First-principles data

r²SCAN gives one impact of a neutral 25 eV C atom on reconstructed adsorbate-free β-Si<sub>3</sub>N<sub>4</sub>(0001) (incident along the normal, on a line that passes 1.78 Å from N 0.8 Å below the top and 0.46 Å from Si 1.9 Å below the top, slab at 0 K) (remark: not checked against measurements; one trajectory, not a mean) a ΔE<sub>lasting</sub> = E(relaxed slab with C) + E(whatever left it, at rest) − E(untouched slab) − E(free C) of -5.96 eV.
rev-vdW-DF2 predicts that adsorbed cyclic CH(CH<sub>2</sub>CH<sub>3</sub>)CH<sub>2</sub>CH<sub>2</sub>CH<sub>2</sub>CH<sub>2</sub> on the RuAl(110) surface exposing both Al and Ru (remark: this method missed its lab check on binding energies) has a ΔG<sub>ads</sub> (harmonic approximation, 200 °C, 10 Pa) of 0.25 eV, a ΔG<sub>ads</sub> (harmonic approximation, 300 °C, 10 Pa) of 0.53 eV and a ΔG<sub>ads</sub> (harmonic approximation, 400 °C, 10 Pa) of 0.79 eV.
HSE06 on r2SCAN geometries predicts that an O atom (bonded to 1 Ga and 3 Zn; 3.75 Å from the defect) at interstitial H (charge +1; as a hydroxyl; nearest metals Ga at 2.5 Å, Zn at 2.6 Å, In at 3.0 Å, Zn at 3.0 Å and Zn at 3.1 Å) in amorphous indium gallium zinc oxide with an atomic ratio of In:Ga:Zn = 1:3:6 (remark: such values missed their lab check; a learned potential made the glass) has a C_Q(¹⁷O) of -2.13 MHz.
rev-vdW-DF2 gives Si<sub>2</sub>Cl<sub>6</sub> on the Si-terminated (111) facet of TiSi<sub>2</sub> (C54 structure) after preadsorption of 1.7 C<sub>6</sub>H<sub>6</sub> per nm² (1.82 nm² cell) (remark: this method missed its lab check on clean surfaces; the clean surface's cell may differ in width) an adsorption energy penalty vs. the clean surface (positive = weaker binding) of -0.23 eV.
DD-PBE0 on HSE06 geometries gives the V<sub>O</sub>-Sc<sub>Mg</sub> complex in rocksalt MgO (charge 0, spin 1/2, about C2v symmetry, nucleus: Mg with 5 O at 2.10 to 2.12 Å, 4.08 Å from the atom with the most spin) (remark: the isotropic part lacks core polarization) an isotropic HFCC of magnesium-25 of 6.74 MHz and a ²⁵Mg axial hyperfine parameter b (A∥ = a + 2b) of 0.28 MHz.
r2SCAN + T-matrix predicts that the point defect P<sub>i</sub> in sapphire (Al<sub>2</sub>O<sub>3</sub>) (charge -1) (remark: not checked against measurements; the defect's scattering is probably a little low; a charged defect's resonance can depend on the cell's size) has a lowest phonon scattering resonance frequency (sharp or broad) from phase-shift analysis of 4.1 THz.
HSE gives Ga/V co-doped tetragonal HfO<sub>2</sub> (P42/nmc) with 9.38% Ga and 9.38% V on the cation sites (stress-free, one quasi-random Hf26Ga3V3O64 cell) (remark: the same calculation in r2SCAN+rVV10 missed its lab check; the tetragonal cell is distorted, and is tetragonal only on average) a direction-averaged clamped-strain static permittivity of 25.9, a smallest principal component of the clamped static dielectric tensor of 17.3, a median principal value of the static relative permittivity tensor, constant strain of 26.1 and a largest principal static dielectric constant at fixed strain of 34.3.
ωB97M-V//ωB97X-D3(BJ) predicts that the gas-phase dissociative electron attachment e⁻ + Pt(CO)3(PMe3) → Pt(CO)3⁻ + PMe3 (remark: not checked against measurements) has a 0 K thermochemical limit for the reaction of 0.08 eV.
r²SCAN gives RuO<sub>2</sub> (space group P4<sub>2</sub>/mnm) (rutile-type structure, in shear on (110) along [001], other stresses relaxed) (remark: run without spin, though a magnetic state lies lower at the highest stress) a true (Cauchy) shear stress when sheared by 21% of 24.3 GPa and a true (Cauchy) shear stress when sheared by 24.5% of 27.2 GPa.
r2SCAN+rVV10//rev-vdW-DF2 predicts that the elementary reaction cyclo[C(CH<sub>3</sub>)(SiCl<sub>3</sub>)CHCHCHCH]_ads → cyclo[C(CH<sub>3</sub>)(SiCl<sub>2</sub>)CHCHCHCH]_ads + Cl_ads over Si-terminated ZrSi<sub>2</sub>(021) (axis setting c < a < b) (remark: not checked against measurements) has an energy of reaction with all species adsorbed separately of -1.23 eV.
PW6B95-D3(BJ)//ωB97X-D3(BJ) gives the exit-channel complex of the gas-phase InH<sub>2</sub>(CH<sub>3</sub>) + BH<sub>3</sub> → InH<sub>3</sub> + BH<sub>2</sub>CH<sub>3</sub> ligand exchange (singlet) (remark: not checked against measurements) a ΔH_298 with respect to the isolated reactants of -145.3 kJ mol⁻¹.
transition-state theory on RPBE with r2SCAN+rVV10's prefactor gives a single Au adatom at a close-packed step of Ag(100) (remark: the same calculation in r2SCAN+rVV10 missed its lab check on barriers) a k<sub>terrace</sub> per path for hopping (T = 25 °C) of 54000 s⁻¹, a k<sub>terrace</sub> per path for hopping (T = 100 °C) of 1.8e+06 s⁻¹, a k<sub>terrace</sub> per path for hopping (T = 250 °C) of 9.6e+07 s⁻¹ and a k<sub>terrace</sub> per path for hopping (T = 400 °C) of 8.8e+08 s⁻¹.
HSE06 on r2SCAN geometries predicts that a Zn atom (bonded to 5 O; 3.44 Å from the defect) at an O vacancy holding two H (charge 0; as two H on metals; the missing O was bonded to 4 Zn; nearest metals Zn at 1.9 Å, Zn at 1.9 Å, Zn at 1.9 Å, Zn at 2.2 Å and Ga at 3.5 Å) in amorphous In-Ga-Zn oxide (In:Ga:Zn = 5:1:6) (remark: such values missed their lab check; a learned potential made the glass) has a ⁶⁷Zn quadrupole coupling C_Q (eQV_zz/h) of -6.9 MHz.
PBEsol on r2SCAN geometries predicts that the point defect Sc<sub>Pd</sub> in Pd<sub>2</sub>Si (space group P-62m) (the lowest of the inequivalent sites, rich limits set by the pure elements or spontaneous vacancies, ignoring other compounds) (remark: not checked against measurements) has a solution energy of Sc under Pd-rich conditions, relative to bulk Sc of -0.77 eV and a solution energy of Sc under Si-rich conditions, relative to bulk Sc of -1.91 eV.
r²SCAN predicts that yttrium and tantalum co-doped o-HfO<sub>2</sub> (Pbcn), dopant contents 6.25% Y and 6.25% Ta of cation sites (clamped to the polar phase's (001) plane at 0% biaxial strain, in its own lowest orientation, one quasi-random Hf28Y2Ta2O64 cell) (remark: not checked against measurements) has a total energy difference with respect to the Pca2_1 ferroelectric film of 34.5 meV per formula unit.
PBEsol on r2SCAN+rVV10 geometries gives a shorted capacitor of polar (Pca21) Hf0.5Zr0.5O2 (001) between Cu(111) electrodes (8 cation planes thick, ordered alloy, fcc Cu strained to fit the film, abrupt single-domain model, polarization counted from cubic fluorite) (remark: the same calculation in r2SCAN+rVV10 missed its lab check; includes any change in the interface's bonding) a change in electron barrier height on polarisation reversal (pointing away from the electrode minus towards it) of -0.81 eV.
harmonic transition-state theory on r2SCAN+rVV10//rev-vdW-DF2 gives adsorbed (CH3)2NNH2 → adsorbed CH3N(CH2)NH2 + adsorbed H on Rh(111) bearing 2.5 Me-amd ligands per nm² (1.57 nm² cell, Me-amd: N,N'-dimethylacetamidinate) (remark: the same calculation in rev-vdW-DF2 missed its lab check on clean surfaces' barriers; the slab's lower magnetic state isn't used; may be too fast, as any rise to the separated fragments isn't counted) a log10 of the rate constant of the forward reaction in s⁻¹ at 200 °C of 7.5, a log10 of the rate constant of the forward reaction in s⁻¹ at 300 °C of 8.4 and a log10 of the rate constant of the forward reaction in s⁻¹ at 400 °C of 9.1.
r2SCAN ΔSCF on HSE06 geometries gives an O atom (bonded to 1 H at 0.99 Å, 1 Al at 1.83 Å and 1 Ga at 1.96 Å; bonded to the added H; at the interface) at an O vacancy with added 2 H (charge +4; 0.7 Å into the amorphous InGa3Zn2O8 from the interface) in a stack of amorphous Al<sub>2</sub>O<sub>3</sub>/amorphous InGa<sub>3</sub>Zn<sub>2</sub>O<sub>8</sub> heterostructure (remark: atoms' shifts narrowly missed their lab check; one small model of the interface; includes a wider rearrangement of the stack; the passivant doesn't stay bonded at the defect) a core-level O 1s binding-energy shift (relative to the mean line inside the atom's own layer without the defect) of 2.66 eV.
harmonic transition-state theory on RPBE//rev-vdW-DF2 gives the reaction SiH2Cl2* → SiH2Cl* + Cl* on Si-terminated MnP-type RhSi(011) (axes b < a < c) precovered with 8.8 Cl per nm² (1.58 nm² cell) (remark: the layer rearranges into a higher form than its reference, and a lower one may exist; an adsorbed state may be short-lived) a lg(k<sub>rev</sub>/s⁻¹) at 300 °C, site-normalised, unit coverages of 3.8.
RPBE//rev-vdW-DF2 predicts that SiHCl<sub>3</sub>* → SiHCl<sub>2</sub>* + Cl* on I-precovered, Si-terminated tetragonal MoSi<sub>2</sub>(112) (5.6 I/nm²) (1.24 nm² cell) (remark: the barrier may be too high, as the path starts above the reactants' lowest state; the surface itself rearranges; the layer rearranges into a higher form than its reference, and a lower one may exist; the search may have missed a lower arrangement of the layer; it binds differently on the clean surface) has a ΔE<sub>a</sub>,app (covered − clean), with gas-phase reference states of 2.07 eV.
DD-r2SCAN gives the W<sub>Hf</sub>-Si<sub>Hf</sub> complex in baddeleyite-type HfO<sub>2</sub> (net spin 1 μB at charge -1 and 2 μB at charge -2, in a metastable form at charge -1) (remark: may be a broken-symmetry spin state; a lower electronic state was found; such values missed their lab check) a vertical excitation energy from the defect level to the CBM, initial charge state -2 of 2.75 eV.
DD-r2SCAN gives Cd on Sn's site in rutile SnO2 (space group P42/mnm) (in its lowest form at each charge) (remark: not checked against measurements) an E(0/-1) - E<sub>VBM</sub> of 1.47 eV, a dε(0/-1)/dP, referenced to the VBM of 16 meV/GPa and a pressure coefficient of E<sub>C</sub> − ε(0/-1) of 38 meV/GPa.
r²SCAN predicts that a Ga atom (bonded to 4 O; 3.58 Å from the defect) at an O vacancy (charge +2; the missing O was bonded to 2 Ga; nearest metals Ga at 1.6 Å, Ga at 2.7 Å, Zn at 2.8 Å, Ga at 3.1 Å and In at 3.5 Å) in amorphous indium gallium zinc oxide with an atomic ratio of In:Ga:Zn = 1:3:2 (remark: such values missed their lab check; a learned potential made the glass; includes a lasting rearrangement of the glass) has a quadrupole interaction constant C_Q of the ⁷¹Ga nucleus of 24.3 MHz and an asymmetry parameter η of the electric field gradient tensor of 0.13.
HSE predicts that the Y<sub>Al</sub>-Hf<sub>Al</sub> complex in wurtzite AlN (space group P6<sub>3</sub>mc) (charge 0, spin 1/2, about C1 symmetry, nucleus: Al with 4 N at 1.87 to 1.89 Å, 3.18 Å from the atom with the most spin) (remark: the isotropic part lacks core polarization) has a smallest-magnitude principal value of the ²⁷Al hyperfine tensor of 21.6 MHz, a principal ²⁷Al hyperfine coupling of second-largest magnitude of 21.8 MHz and a largest-magnitude principal value of the ²⁷Al hyperfine tensor of 24.6 MHz.
r2SCAN on HSE06 geometries predicts that the S<sub>N</sub>-Fe<sub>Ga</sub> complex in wurtzite GaN (charge +1, spin 5/2, about C3v symmetry, nucleus: Ga with 4 N at 1.93 to 1.96 Å, 2.92 Å from the atom with the most spin, mean of 3 alike) (remark: the sign means little, as η is near 1) has a nuclear quadrupole coupling constant (NQCC) of gallium-69 of -9.89 MHz.
r2SCAN+rVV10 gives the Pt(111)/w-Al<sub>0.67</sub>Sc<sub>0.33</sub>N(0001)/Pt(111) capacitor in short circuit (8 cation planes thick, ordered alloy with zigzag chains of the rarer cation, fcc Pt strained to fit the film, abrupt single-domain model, with Ta in place of the metal of the electrode's first plane at its top interface, polarized toward the top interface) (remark: not checked against measurements; an electrode reconstructed) a ratio of the out-of-plane polarization in the middle of the film to that of the bulk of 100 %.
r2SCAN+rVV10 gives planar-constrained hexagonal h-GaN with 16.7% of the cations replaced by In (clamped to the wurtzite phase's (0001) plane at -2% biaxial strain, one quasi-random Ga40In8N48 cell) a mean Bader net atomic charge on gallium of 1.65 e, a mean Bader net atomic charge on indium of 1.63 e and a mean Bader net atomic charge on nitrogen of -1.65 e.
rev-vdW-DF2 predicts that CH<sub>3</sub>C(CH<sub>2</sub>)CH<sub>3</sub> adsorbed on (112)-oriented, Si-terminated tetragonal WSi<sub>2</sub> after prior adsorption of 7.2 N atoms/nm² (1.24 nm² cell) (remark: the surface itself rearranges) has an adsorbate net charge from Bader charge analysis of -1.16 e, a change in surface work function after adsorption of -0.26 eV and a highest harmonic vibrational frequency of the adsorbate of 3025 1/cm.
optB88-vdW//rev-vdW-DF2 gives RuCl4 adsorbed on Ru(0001) precovered with 7.9 NH per nm² (1.02 nm² cell) (remark: the same calculation in rev-vdW-DF2 missed its lab check on clean surfaces) an adsorption energy ΔE<sub>ads</sub> (exothermic negative) of -4.67 eV.
optB86b-vdW predicts that a bilayer of H-MoSeTe (Se-Mo-Te from the bottom) in AbA CaC stacking (sites lettered from the bottom, anions in capitals) (remark: not checked against measurements; sensitive to the choice of valence shells) has an energy relative to AbA BcB stacking of 8.85 meV per unit cell and a distance from the top atomic plane of the lower layer to the bottom atomic plane of the upper layer of 3.322 Å.
HSE06 on r2SCAN geometries predicts that the 48 Zn atoms in amorphous oxide of Ga and Zn in the atomic ratio 1:2 (defect-free, quenched sample 5) (remark: such values missed their lab check; a learned potential made the glass) has a mean absolute ⁶⁷Zn quadrupolar coupling constant C_Q over all sites of 26.4 MHz, an average magnitude of C_Q(⁶⁷Zn) for the 3 Zn atoms bonded to 3 O of 54.6 MHz and an average magnitude of C_Q(⁶⁷Zn) for the 43 Zn atoms bonded to 4 O of 24.5 MHz.
r2SCAN+rVV10 gives an F atom (bonded to Mo, and to 2 Zn of the surface) of intact adsorbed MoF6 on fluorinated wurtzite-phase ZnO(10-10) carrying 11.9 F/nm² (coverage 0.75 per nm²) (remark: the surface is metastable, as it has a lower form; partly dissociated, with a bond stretched by over 18%; at best metastable, as a reacted form is lower; a bond of the surface opens) an internuclear distance of the fluorine-molybdenum bond of 2.26 Å, a length of the shortest bond from fluorine to surface zinc of 2.03 Å, a maximum F–Zn bond distance to the substrate of 2.05 Å and a z coordinate relative to the highest non-hydrogen atom of the slab without adsorbate of -1.5 Å.